DFT results

HSEsol run on CsPtH2 [Cmcm] (remark: doubtful: the k-mesh, or the interpolation on it, may be too coarse) finished: density of states within about 0.2 eV of the Fermi energy = 0.172 states/eV per atom
DFT-r2SCAN run on Ba4Ge3O10 [I4/mmm], -0.75% uniaxial strain along [110] finished: calculated bandgap energy = 1.1 eV
vdW-DF3-opt1 run on ordered MgS0.5Se0.25Te0.25 [Pm] (remark: doubtful) finished: hole effective mass (harmonic mean over directions) = 0.542 m₀
DFT (LDA) run on GaTaO4 [Cmmm] finished: lowest optical-branch frequency at the BZ center (negative for an imaginary mode) = 104.2 cm⁻¹